{"compound": "Mg2Ge2As3P", "space_group": "C2", "method": "AMSET without the carriers' screening of phonons (r2SCAN's bands fitted to HSE06's, with spin-orbit coupling)", "Seebeck coefficient calculated with AMSET at 900 K and an electron concentration of 10¹⁹ cm⁻³ [μV K⁻¹]": -455, "Fröhlich scattering rate for electrons in the pristine material at 900 K [per ps]": 62.2, "fraction of electron scattering due to polar phonons in the pure crystal at 900 K [%]": 85, "σ (AMSET, ne = 10¹⁹ cm⁻³, T = 900 K) [S/cm]": 63}
{"compound": "Bi2Ga4O9", "space_group": "P21212", "system": "temperature: 900, bands: hse06, carriers: electrons, doping: 19", "method": "AMSET without the carriers' screening of phonons (r2SCAN's bands fitted to HSE06's, with spin-orbit coupling)", "Seebeck coefficient calculated with AMSET at 900 K and an electron concentration of 10¹⁹ cm⁻³ [μV K⁻¹]": -394, "n-type PF_max at 900 K calculated with AMSET [μW/(cm K²)]": 1.7, "maximum n-type power factor along the best axis at 900 K (AMSET) [μW/(cm K²)]": 3.3, "AMSET n-type PF_best/PF_worst at 900 K and the optimal doping for the best axis": 4.2, "peak dimensionless figure of merit for electron carriers at 900 K with an assumed phonon thermal conductivity κph": 0.14}
{"compound": "GaKSb4", "space_group": "Pnma", "method": "AMSET without the carriers' screening of phonons (r2SCAN's bands fitted to HSE06's, with spin-orbit coupling)", "Seebeck coefficient calculated with AMSET at 900 K and an electron concentration of 10¹⁹ cm⁻³ [μV K⁻¹]": -328, "Fröhlich scattering rate for electrons in the pristine material at 900 K [per ps]": 58.4}
{"compound": "cubic magnesium germanide", "method": "AMSET without the carriers' screening of phonons (r2SCAN's bands fitted to HSE06's, with spin-orbit coupling)", "Seebeck coefficient calculated with AMSET at 900 K and an electron concentration of 10¹⁹ cm⁻³ [μV K⁻¹]": -273, "Fröhlich scattering rate for electrons in the pristine material at 900 K [per ps]": 83.4, "fraction of electron scattering due to polar phonons in the pure crystal at 900 K [%]": 88}